Calculated properties

When DyCd3 in Cmcm, no. 63 is calculated with r²SCAN, the spectral width of the indefinite-permittivity range is 0.00 eV and the mean imaginary part of the interband dielectric function from 800 to 2500 nm is 37.
When LuCu2 in Imma, no. 74 is calculated with r²SCAN, the spectral width of the indefinite-permittivity range is 0.00 eV and the mean imaginary part of the interband dielectric function from 800 to 2500 nm is 48.
We ran r²SCAN on Mg8Pd2Sn in Imm2, no. 44 and found that its spectral width of the indefinite-permittivity range is 0.00 eV and its mean imaginary part of the interband dielectric function from 800 to 2500 nm is 47.
We ran r²SCAN on Ba2Pd4InSn3 in P-4m2, no. 115 and found that its spectral width of the indefinite-permittivity range is 0.00 eV and its mean imaginary part of the interband dielectric function from 800 to 2500 nm is 36.
We ran r2SCAN+rVV10 on TaSeBr in C2/m and found that its spectral width of the indefinite-permittivity range is 0.58 eV and its mean imaginary part of the interband dielectric function from 800 to 2500 nm is 7.8.
We ran r²SCAN on Ni4RuAl5 in P4/mmm, no. 123 and found that its spectral width of the indefinite-permittivity range is 0.00 eV and its mean imaginary part of the interband dielectric function from 800 to 2500 nm is 30.
When Th2IrBr2 in R-3m, no. 166 is calculated with r2SCAN+rVV10, the spectral width of the indefinite-permittivity range is 0.14 eV and the mean imaginary part of the interband dielectric function from 800 to 2500 nm is 9.5.
We ran r²SCAN on Y2ZrIn in P4/mmm, no. 123 and found that its spectral width of the indefinite-permittivity range is 0.00 eV and its mean imaginary part of the interband dielectric function from 800 to 2500 nm is 35.
When Sc6Pd5In in Immm, no. 71 is calculated with r²SCAN, the spectral width of the indefinite-permittivity range is 0.00 eV and the mean imaginary part of the interband dielectric function from 800 to 2500 nm is 20.
When Zr9Mo4Ni in P63/mmc, no. 194 is calculated with r²SCAN, the spectral width of the indefinite-permittivity range is 0.00 eV and the mean imaginary part of the interband dielectric function from 800 to 2500 nm is 60.
We ran r²SCAN on Co6Zn2CN in P4/mmm, no. 123 and found that its spectral width of the indefinite-permittivity range is 0.00 eV and its mean imaginary part of the interband dielectric function from 800 to 2500 nm is 28.
When Y2Ni3PtGa4 in P-4m2, no. 115 is calculated with r²SCAN, the spectral width of the indefinite-permittivity range is 0.00 eV and the mean imaginary part of the interband dielectric function from 800 to 2500 nm is 43.
We ran r²SCAN on LiAcIr2Ga2 in P-3m1, no. 164 and found that its spectral width of the indefinite-permittivity range is 0.00 eV and its mean imaginary part of the interband dielectric function from 800 to 2500 nm is 34.
When Sr3Mg7Pt4 in C2/m, no. 12 is calculated with r²SCAN, the spectral width of the indefinite-permittivity range is 0.00 eV and the mean imaginary part of the interband dielectric function from 800 to 2500 nm is 40.
We ran r²SCAN on Ru2PdGa4 in I4/mmm, no. 139 and found that its spectral width of the indefinite-permittivity range is 0.00 eV and its mean imaginary part of the interband dielectric function from 800 to 2500 nm is 26.
We ran r²SCAN on MgCu2 in P63/mmc, no. 194 and found that its spectral width of the indefinite-permittivity range is 0.00 eV and its mean imaginary part of the interband dielectric function from 800 to 2500 nm is 41.
We ran r²SCAN on YPd4Pt in C2/m, no. 12 and found that its spectral width of the indefinite-permittivity range is 0.00 eV and its mean imaginary part of the interband dielectric function from 800 to 2500 nm is 40.
When Th7Co3 in P63mc is calculated with r²SCAN, the spectral width of the indefinite-permittivity range is 0.00 eV and the mean imaginary part of the interband dielectric function from 800 to 2500 nm is 86.
When La2Ni2Ag3 in C2/m, no. 12 is calculated with r²SCAN, the spectral width of the indefinite-permittivity range is 0.00 eV and the mean imaginary part of the interband dielectric function from 800 to 2500 nm is 34.
We ran r²SCAN on Ba3Au3Zn8 in Immm, no. 71 and found that its spectral width of the indefinite-permittivity range is 0.00 eV and its mean imaginary part of the interband dielectric function from 800 to 2500 nm is 31.
When MgZn2-type ScRe2 is calculated with r²SCAN, the spectral width of the indefinite-permittivity range is 0.00 eV and the mean imaginary part of the interband dielectric function from 800 to 2500 nm is 51.
We ran r²SCAN on YScMg6 in P4/mmm, no. 123 and found that its spectral width of the indefinite-permittivity range is 0.00 eV and its mean imaginary part of the interband dielectric function from 800 to 2500 nm is 31.
When MgScS2 in R-3m, no. 166 is calculated with r²SCAN, the spectral width of the indefinite-permittivity range is 0.63 eV and the mean imaginary part of the interband dielectric function from 800 to 2500 nm is 1.6.
When Co4In in I4/m, no. 87 is calculated with r²SCAN, the spectral width of the indefinite-permittivity range is 0.00 eV and the mean imaginary part of the interband dielectric function from 800 to 2500 nm is 27.